Simulation summary

TiRuTe (space group F-43m) (on the lattice of TiFeTe) was studied in MACE-MPA-0 (machine-learned potential), where its modulus of rigidity (Hill average) equals 41.46 GPa, its Hill-averaged Young's modulus equals 119.0 GPa, its elastic stiffness coefficient c11 equals 355.6 GPa, its elastic stiffness coefficient c12 equals 277.6 GPa, its elastic stiffness coefficient c44 equals 43.17 GPa and its Voigt-Reuss-Hill Poisson ratio ν_VRH equals 0.435.
Within optB88-vdW, InGaSeTe (space group P-6m2) (remark: doubtful) is found to have a modulus of rigidity (Hill average) of 13.83 GPa, a Hill-averaged Young's modulus of 35.25 GPa, an elastic stiffness coefficient c11 of 60.29 GPa, an elastic stiffness coefficient c12 of 18.43 GPa, an elastic stiffness coefficient c13 of 12.75 GPa and an elastic stiffness coefficient c33 of 35.21 GPa.
Within PET-MAD-S 1.6 (machine-learned potential), HfTiTe4 (space group Pc) is found to have a modulus of rigidity (Hill average) of 25.31 GPa, a Hill-averaged Young's modulus of 67.01 GPa, a Voigt-Reuss-Hill Poisson ratio ν_VRH of 0.324, a polycrystalline longitudinal sound velocity of 3.630 km s⁻¹, an aggregate shear-wave velocity VS of 1.854 km s⁻¹ and a θD from the mean sound velocity of 204.4 K.
Within SevenNet-l3i5 (machine-learned potential), AuCu3-type In₃Sc (space group Pm-3m) is found to have a modulus of rigidity (Hill average) of 13.51 GPa, a Hill-averaged Young's modulus of 37.63 GPa, an elastic stiffness coefficient c11 of 76.96 GPa, an elastic stiffness coefficient c12 of 49.12 GPa, an elastic stiffness coefficient c44 of 13.25 GPa and a Voigt-Reuss-Hill Poisson ratio ν_VRH of 0.393.
Mn₂O₆SnTi (space group R3) was studied in SevenNet-0 (machine-learned potential), where its modulus of rigidity (Hill average) equals 44.01 GPa, its Hill-averaged Young's modulus equals 119.5 GPa, its elastic stiffness coefficient c11 equals 232.7 GPa, its elastic stiffness coefficient c12 equals 129.4 GPa, its elastic stiffness coefficient c13 equals 93.22 GPa and its elastic stiffness coefficient c33 equals 179.6 GPa.
MoN₄WZr₂ (space group Cm) was studied in PET-OMAD-S (machine-learned potential), where its modulus of rigidity (Hill average) equals 163.3 GPa, its Hill-averaged Young's modulus equals 410.7 GPa, its Voigt-Reuss-Hill Poisson ratio ν_VRH equals 0.258, its polycrystalline longitudinal sound velocity equals 7.130 km s⁻¹, its aggregate shear-wave velocity VS equals 4.075 km s⁻¹ and its θD from the mean sound velocity equals 607.3 K.
N₂ScY (space group Cm) was studied in PET-OMat-S (machine-learned potential), where its modulus of rigidity (Hill average) equals 126.0 GPa, its Hill-averaged Young's modulus equals 302.2 GPa, its Voigt-Reuss-Hill Poisson ratio ν_VRH equals 0.199, its polycrystalline longitudinal sound velocity equals 8.108 km s⁻¹, its aggregate shear-wave velocity VS equals 4.968 km s⁻¹ and its θD from the mean sound velocity equals 691.5 K.
Within MACE-MPA-0 (machine-learned potential), TiWRuAl2 (space group I4mm) is found to have a modulus of rigidity (Hill average) of 89.81 GPa, a Hill-averaged Young's modulus of 234.2 GPa, an elastic stiffness coefficient c11 of 290.6 GPa, an elastic stiffness coefficient c12 of 160.6 GPa, an elastic stiffness coefficient c13 of 136.6 GPa and an elastic stiffness coefficient c33 of 346.0 GPa.